Simulation summary

## O2 interstitial in amorphous Ga-Zn oxide with a cation ratio of Ga:Zn = 1:1
DD-PBE0 results
remark: a learned potential made the glass; not checked against measurements; it may sooner change its charge at most sites; a lower hop is often missed; one hop doesn't show how mobile it is
standard deviation over sites beside voids of the lowest single-hop barrier (charge 0, O2 moves to another place): 0.54 eV

## an interstitial N2 molecule in amorphous In-Ga oxide (In:Ga = 1:2)
DD-PBE0 results
remark: a learned potential made the glass; not checked against measurements; a lower hop is often missed; one hop doesn't show how mobile it is
standard deviation over sites beside voids of the lowest single-hop barrier (charge 0, N2 moves to another place): 0.72 eV